| compound | space group | theory | remark | second-harmonic coefficient (d32) [pm/V] | second-harmonic coefficient (d31) [pm/V] | second-harmonic coefficient (d33) [pm/V] | second-harmonic coefficient (d12) [pm/V] | second-harmonic coefficient (d13) [pm/V] | second-harmonic coefficient (d23) [pm/V] |
|---|---|---|---|---|---|---|---|---|---|
| SrLa<sub>5</sub>F<sub>17</sub> | P1, triclinic | r2SCAN meta-GGA | signs depend on the cell's orientation | 0.19 | -0.15 | -0.14 | 0.05 | 0.04 | -0.02 |